DFT results

Compound; Space group; System; Method; Remark; Result
cubic ordered ZnSe0.25S0.75; P-43m; interstitial cobalt atom, ordered alloy; DD-RSH-CAM; "a lower state may be missing; a further charge may be stable; this method missed its lab check"; "highest thermodynamically stable charge state 2 e; minimum stable charge state 0.00 e"
amorphous InGaZnO_x (In/Ga/Zn molar ratio 1/3/6); -; "O atom (of a hydroxyl; neighbours Ga at 1.86 Å (which has 4 O), Zn at 1.97 Å (4 O); H at 1.018 Å; 1.02 Å from the defect) at interstitial H (charge +1; as a hydroxyl; nearest metals Ga at 2.2 Å, Zn at 2.3 Å, Zn at 2.3 Å, Zn at 2.7 Å and Zn at 2.8 Å), 1 eV smearing, energy calibration from the experimental ZnO peak position"; r²SCAN with half a core hole; "not checked against measurements; a learned potential made the glass; includes a lasting rearrangement of the glass"; "O K-edge XANES peak height (absolute cross section, peak 1 of 4) 1.28 Mb; peak absorption cross section at the oxygen K edge (2nd peak out of 4) 1.18 Mb; peak absorption cross section σ_peak at the oxygen K edge (3rd peak out of 4) 0.84 Mb; O K-edge NEXAFS peak height (absolute cross section, 4th of 4 peaks) 0.53 Mb"
zinc-blende gallium phosphide; F-43m; complex of oxygen replacing phosphorus and tellurium replacing phosphorus, charge +1, spin 1/2, about C1 symmetry, nucleus: Ga with 3 P at 2.36 to 2.37 Å, with the most spin; DD-PBE0 on HSE06 geometries; this charge is never the stable one; site spin magnetisation (Voronoi-cell integration) 0.351 electrons
amorphous InGaO_x (In/Ga = 1/5); -; O atom (bonded to 2 Ga at 1.78 to 1.80 Å), pristine, quenched model 3; LAK on r²SCAN geometries; "such values missed their lab check; a learned potential made the glass"; C_Q(¹⁷O) 4.07 MHz
gaseous Co(C2Me2)(CO)2(NO); -; name: (2-butyne)dicarbonyl(nitrosyl)cobalt; ωB97X-D3(BJ); -; "minimum Co–C distance between central atom and ligand 1.829 Å; longest Co(center)–C(ligand) distance 2.191 Å; r(Co-N) 1.712 Å; θ(C–Co–C) 102 °; smallest C-Co-C2Me2 angle 105 degrees; largest C-Co-C2Me2 angle 106 degrees"
amorphous Al2O3 between TaN(001) electrodes with 4.8 more O per nm²; -; "Ta atom (bonded to 1 O at 1.77 Å and 5 N at 2.12 to 2.38 Å; bonded to the added O; in the electrode's outer plane) at interstitial O (2.0 Å into the amorphous Al2O3 from the electrode's outer plane) in a stack"; PBEsol ΔSCF on r²SCAN geometries; "atoms' shifts narrowly missed their lab check; one small model of the interface; the stack has a lower, rebuilt form; includes a wider rearrangement of the stack; atoms move off their sites"; "EB(Ta 4f, with defect) − EB(Ta 4f, same atom without defect) -0.07 eV; initial-state part of the defect-induced Ta 4f BE shift (same atom, with vs. without the defect) -0.09 eV; final-state component of the Ta 4f CLS vs. the same atom in the defect-free cell 0.02 eV"
monoclinic hafnia; -; complex of titanium replacing hafnium and an interstitial nitrogen atom, charge +2, spin 1/2, about C1 symmetry, nucleus: Hf with 7 O at 2.03 to 2.43 Å, 3.23 Å from the atom with the most spin; HSE06 hybrid DFT; the isotropic part lacks core polarization; "¹⁷⁷Hf A-tensor eigenvalue of smallest magnitude 11.4 MHz; hafnium-177 hyperfine interaction tensor eigenvalue with the middle absolute value 11.6 MHz; ¹⁷⁷Hf HFC principal value Aii (greatest in magnitude) 15.4 MHz"
reaction SiH3N(CH3)2* → N(CH3)2* + SiH3* on Si-terminated PtSi(011) (axes b < a < c) precovered with 3.8 CH2CHCH2 per nm²; -; in-plane cell area 1.58 nm²; harmonic transition-state theory on r²SCAN+rVV10//rev-vdW-DF2; "the same calculation in rev-vdW-DF2 missed its lab check on clean surfaces' barriers; any barrier to entering the layer is left out; may be too fast, as any rise to the separated fragments isn't counted"; common logarithm of the reaction probability per surface collision from the gas phase at 300 °C, layer blocking not included -5.2
N2H4 adsorbed on Ir(211) precovered with 1.6 (EtCp) per nm²; -; 1.82 nm² cell; optB88-vdW//rev-vdW-DF2; the same calculation in rev-vdW-DF2 missed its lab check on clean surfaces; energy of adsorption (negative = exothermic) -1.59 eV
amorphous HfO2 between TiN(001) electrodes; -; "O atom (bonded to 2 Hf at 2.03 to 2.17 Å and 1 Ti at 2.15 Å; bonded to the added Ti; 4.3 Å into the amorphous HfO2 from the electrode's outer plane) at Ti on Hf's site (2.1 Å into the amorphous HfO2 from the electrode's outer plane) in a stack"; r2SCAN meta-GGA; "one small model of the interface; the stack has a lower, rebuilt form"; "ground-state net Bader charge on the oxygen atom -1.35 e; core-hole-induced increase in on-site electron occupation for bands within about 1 eV of EF 0.00"
amorphous InGaZnO_x (In/Ga/Zn molar ratio 3/1/1); -; "In atom (bonded to 5 O; to 6 O without the defect; 2.99 Å from the defect) at interstitial H (charge -1; as a hydroxyl; nearest metals Zn at 2.3 Å, In at 2.5 Å, Zn at 2.5 Å, In at 2.7 Å and In at 3.0 Å)"; r2SCAN meta-GGA; "such values missed their lab check, which had only other elements; a learned potential made the glass; metals trap two of the electrons, and in HSE06 such forms are almost never as stable as charge +1"; "¹¹⁵In NQCC (C_Q) 187 MHz; electric field gradient asymmetry parameter 0.42"
aqueous [Ge(C2H4O2)(OH)3]⁻; -; "trigonal bipyramidal, singlet, ligand bound by 2 alcohol O; ligand, in any protonation state: ethylene glycol"; ωB97M-V/SMD//B3LYP-D4 with no outer waters; -; "highest occupied orbital eigenvalue εH -9.458 eV; LUMO energy (may be a diffuse state) 0.829 eV; Gibbs energy of solvation in a continuum solvent -286.6 kJ/mol; dipole moment (origin at the center of mass) 4.38 D"
amorphous In-Ga-Zn oxide (In:Ga:Zn = 2:3:1); -; "Ga atom (bonded to 4 O; 2.61 Å from the defect) at interstitial H (charge +1; as a hydroxyl; nearest metals Ga at 2.3 Å, Ga at 2.6 Å, In at 2.6 Å, In at 3.0 Å and Ga at 3.0 Å)"; HSE06 on r²SCAN geometries; "such values missed their lab check; a learned potential made the glass"; ⁷¹Ga C_Q 9.3 MHz
polar orthorhombic (Pca21) HfO2 with La on 3.12% of the cation sites and P on 3.12% of the cation sites; -; stress-free, one quasi-random Hf30LaPO64 cell, uniform polarization reversal with oxygen crossing the cation planes, through Pbcm; r²SCAN+rVV10; -; "saddle-point volume per cation site 33.05 Å³; calculated bandgap energy (at the transition state) 4.6 eV"
O at an interstitial site near the interface between (001)-oriented silicon and its SiO2 overlayer in model 3; -; 0.1 Å within the Si at interface 1, 2 Si bonding partners in the 0 state and 2 Si in the -2 state, EF = VBM(Si), O2 molecule as reference; HISS; "one site in one model; its rebonding leaves an atom further out short of a bond; not checked against measurements"; "formation energy, charge state -1 0.04 eV; formation energy, charge state -2 1.50 eV"
single Fe atom adsorbed on Ru(0001); -; -; r²SCAN+rVV10; -; "d_min(adatom–Ru) at the saddle point of the lowest-energy hopping path 2.37 Å; vertical distance above the clean surface's outermost atom at the saddle of the minimum-barrier hop 1.88 Å; Bader charge at the transition state of the lowest-barrier hop 0.41 e; absolute Hirshfeld spin moment of the adatom at the saddle point of the easiest hop 3.41 μB"
bare monoclinic ZrO2(-111); -; ordered monolayer of the phosphonic acid C12H11O3P (R-PO(OH)2 → RPO3H* + H*, R = biphenyl-4-yl, H* on a surface anion), 4.51 molecules per nm², 2 per cell; rev-vdW-DF2; "this kind of calculation missed its lab check; a proton has passed between the heads, so the equation gives their average form"; film thickness from the topmost atom of the uncoated substrate to the topmost atom of the monolayer, ignoring hydrogen 10.1 Å
amorphous InZnO_x (In/Zn = 2/1); -; "O atom (bonded to 4 In and 1 Zn; 2.26 Å from the defect) at an O vacancy (charge +2; the missing O was bonded to 3 In; nearest metals In at 1.9 Å, In at 2.2 Å, In at 2.5 Å, In at 3.0 Å and In at 3.2 Å)"; LAK on r²SCAN geometries; "such values missed their lab check; a learned potential made the glass"; C_Q(¹⁷O) 1.71 MHz
c-indium(III) oxide; -; silver replacing indium, charge +1, spin 1/2, on the In site with 6 O at a mean 2.18 Å, about Ci symmetry, nucleus: O with 3 In at 2.14 to 2.20 Å and 1 Ag at 2.24 Å, 2.24 Å from the atom with the most spin, mean of 2 alike; PBEsol on HSE06 geometries; -; "¹⁷O hyperfine coupling (Axx + Ayy + Azz)/3 -42.0 MHz; anisotropic ¹⁷O hyperfine coupling constant b (A∥ = a + 2b) -35.8 MHz; quadrupolar coupling constant χ of oxygen-17 -3.02 MHz; site spin magnetisation (Voronoi-cell integration) 0.235 electrons"
single manganese adatom on silver (111) subjected to 3% in-plane biaxial compression; -; -; r²SCAN+rVV10; -; "d_min(adatom–Ag) at the saddle point of the lowest-energy hopping path 2.61 Å; vertical distance above the clean surface's outermost atom at the saddle of the minimum-barrier hop 2.09 Å; Bader charge at the transition state of the lowest-barrier hop 0.56 e; absolute Hirshfeld spin moment of the adatom at the saddle point of the easiest hop 5.08 μB"
polar orthorhombic (Pca21) HfO2 with Y on 12.5% of the cation sites and compensating vacancies on 3.12% of the O sites, with the dopants filling adjacent cation planes in turn, normal to the polar phase's b axis; -; stress-free, Hf28Y4O62 cell; HSE06 hybrid DFT; not checked against measurements; "a-axis lattice constant 5.245 Å; b lattice parameter 5.084 Å; c-axis lattice parameter 5.105 Å"
monoclinic IGZO; P2/m; complex of lithium replacing zinc and nitrogen replacing oxygen, ordered-cation cell, O site, neighbours 2 Ga + 2 Zn, d_avg = 2.03 Å, M = 0 μB (q = 0), M = 1 μB (q = -1), metastable at q = 0; r2SCAN meta-GGA; "one charge is never the lowest (negative U); a lower electronic state was found; one charge would lose its carrier to a band; such values missed their lab check"; FWHM at 0 K of the luminescence from electron capture by a centre of charge 0 0.38 eV
2H-molybdenum disulphide; P6_3/mmc; complex of carbon replacing sulfur and carbon replacing sulfur, 2H polytype, at the measured lattice, charge -1, D3h symmetry, local vibrational mode: the highest of 5, shared by the defect's C and C; r2SCAN meta-GGA; -; ¹²C→¹³C isotope shift of the harmonic frequency with both defect C atoms substituted -26.1 cm-1
titanium nitride; Fm-3m; ordered substitutional alloy with S occupying 1/8 of the N sites, neutral Ti8N7S cell of symmetry Fm-3m, in tension along [100], other stresses relaxed; r2SCAN meta-GGA; -; "strain perpendicular to both the pulling direction and [010] at 15% axial extension -2.2 %; strain perpendicular to both the pulling direction and [010] at 17.5% axial extension -2.5 %; strain perpendicular to both the pulling direction and [010] at 20% axial extension -2.8 %"
periclase (magnesium oxide); -; complex of nitrogen replacing oxygen and sodium replacing magnesium, charge +4, Cs symmetry, local vibrational mode: the 2nd highest of 3; r2SCAN meta-GGA; its lab check passed, but had no case like this; isotopic shift in harmonic frequency on replacing the defect's ¹⁴N with ¹⁵N -14.9 cm-1
cubic molybdenum; Im-3m; randomly distributed substitutional Cu on Mo sites, concentration of 3.0 per 100 host sites; r²SCAN on PBEsol geometries; -; N(EF) 0.54 states/(eV atom)
solid Lu(C13H28N3)3 (C13H28N3 has SMILES CC(C)N=C([N-]C(C)C)N(C(C)C)C(C)C); -; molecular solid in P21/c, primitive cell of 4 formula units, assumed to pack like the corresponding cerium compound; rev-vdW-DF2; "this method missed its lab check on differences between like compounds; this functional's sublimation energies depend on the pseudopotentials"; "magnitude of the static lattice energy (vibrations neglected) 180.3 kJ/mol; latent heat of sublimation at 298 K, estimated by subtracting 2RT from the static energy 175.3 kJ/mol; cohesive energy of the crystal relative to unrelaxed molecules 187.9 kJ/mol; energy of the gas-phase optimised molecule relative to the isolated molecule in its crystal conformation -7.7 kJ/mol"
Pd_5 cluster on 1L-MoTe2; -; most favorable adsorption geometry found, cluster unreacted with the surface; rev-vdW-DF2; "the same calculation in r2SCAN+rVV10 missed its lab check; rests on an intact structure that is metastable against reacting with the surface"; "energy to remove one atom from the cluster as an isolated adatom 0.37 eV; fragmentation energy into adsorbed clusters of 3 and 2 atoms 0.83 eV"
polar orthorhombic (Pca21) HfO2 with Sc on 3.12% of the cation sites and H on 1.56% of the anion sites; -; stress-free, one quasi-random Hf31ScO63H cell, lowest unconstrained path found for polarization reversal in 32 formula units; HSE06 on r²SCAN+rVV10 geometries; -; calculated bandgap energy (at the transition state) 5.9 eV
β-Si3N4(0001) slab with 6.0 NH2 and 6.0 NH surface sites per nm²; -; "reaction N-Zr(NH2)2(NMe2)* + NH3 → N-Zr(NH2)3* + HNMe2 (co-reactant's ligand exchange; following N-H* + Zr(NMe2)4 → N-Zr(NMe2)3* + HNMe2 and then N-Zr(NMe2)3* + NH3 → N-Zr(NH2)(NMe2)2* + HNMe2 and then N-Zr(NH2)(NMe2)2* + NH3 → N-Zr(NH2)2(NMe2)* + HNMe2; the grafted Zr is bonded to one N, one NH and one NH2 of the surface), in-plane supercell area of 1.50 nm²"; HSE06-D3(BJ)//r²SCAN+rVV10 with a ωB97M-V cluster correction; r2SCAN+rVV10 missed its lab check on barriers; "activation energy Ea measured from the adsorbed state 0.93 eV; ETS relative to the separated reactants 0.26 eV; reverse barrier from the adsorbed products 0.57 eV; maximum rise in energy from any state to a later one on the full reaction and desorption profile 0.93 eV"
rhombohedral LAO; -; lanthanum vacancy, spin-polarized, total moment 2 μB at charge state -1 and 1 μB at charge state -2; HISS; such values missed their lab check; "effective phonon frequency ħΩ for charge state -1 in the -1/-2 configuration coordinate diagram 24 meV; Franck–Condon shift dFC in charge state -2, from the geometry of charge state -1 1.55 eV; Huang-Rhys parameter for charge state -2, from the relaxed geometry of charge state -1 50; effective phonon frequency ħΩ for charge state -2 in the -1/-2 configuration coordinate diagram 26 meV; FWHM at 0 K of the luminescence from electron capture by a centre of charge -1 0.55 eV"
RP Ba4Zr3O10; -; (001)-oriented film under 0% biaxial strain, space group Cmce (No. 64), ideal RP cell setting with a ≤ b; DFT-LDA; "the same calculation in PBEsol on the r2SCAN+rVV10 structure missed its lab check; its symmetry isn't settled"; "electronic contribution to the permittivity along a 4.74; optical dielectric constant along the b axis 4.74; ε∞ along c 4.77"